compound	symmetry	system	functional	remark	result
Nb₃Co₂Cu	P4/mmm	-	r²SCAN	-	atomic volume 14.2 Å3/atom
ZnP₂O₄H₄	Pmma	neutral P interstitial (Pᵢ), 44-atom host supercell, chemical potentials taken from the elemental phases	r²SCAN+D3(BJ)	-	formation enthalpy 1.51 eV
Zr₅AlPb₂	C2/c	Ge on the Al site (Ge(Al)), 1/4 substitution	r²SCAN	-	energy of substitution -0.96 eV
Sn₅SSe₄	I4/mmm	-	GGA-PBEsol	-	elastic constant C44 16.69 GPa; polycrystalline Poisson's ratio ν (Hill average) 0.274; isotropic aggregate VP 4.005 km/s; S-wave velocity of the polycrystalline material 2.234 km/s; elastic Debye temperature θD 250.8 K
Y4SeS3Te2	C2	-	GGA-PBEsol	-	bulk modulus B 47 GPa
Sn₃Se₃S	-	neutral Sn-on-Se antisite (Sn(Se)) (2-fold site) in a sheet, 28 atoms/cell	HSE	-	theoretical largest energy gap near the Fermi level 0.614 eV; theoretical energy of the lowest unoccupied state relative to the highest occupied state 0.614 eV
AgTeSe₄	P2/c	-	PET-OMAD-S (machine-learned potential)	doubtful: it relaxed to a cell whose proportions differ from the given one's by over 8%	min. optical phonon freq. at Γ (imag. as negative) 27.25 cm⁻¹
half-Heusler TiIrAs	F-43m	P substituting for As, 1 in 16	evGW0@r²SCAN	-	theoretical largest energy gap near the Fermi level 0.918 eV; theoretical energy of the lowest unoccupied state relative to the highest occupied state 0.918 eV
Te2As2Se	-	neutral Te-on-Se antisite in a sheet, 60-atom cell	vdW-DF3-opt2	-	VBM depth below vacuum 5.12 eV
Ruddlesden-Popper Ba₂SnO₄	I4/mmm	(100) slab, 10.4 Å thick film	GGA-PBEsol	-	γ_surf 0.92 J/m^2
Ti₂TaNbRu₂Al₁₀	I4/mmm	-	PET-OMAD-S (machine-learned potential)	-	highest Gamma-point phonon wavenumber of the calculated cell 384.6 cm⁻¹; mixing enthalpy with respect to P4/mmm TiTaRuAl₅ and P4/mmm TiNbRuAl₅ -0.196 meV atom⁻¹
tetragonal WO₃	P4/ncc	Hf on the W site (Hf(W)), 1/8 substitution	MS-PBEl	doubtful: the moment doesn't fit the electron count, so bands are partly filled on this k-mesh	net spin magnetic moment per cell 1.778 μ_B; maximum atom-resolved spin moment 0.166 μ_B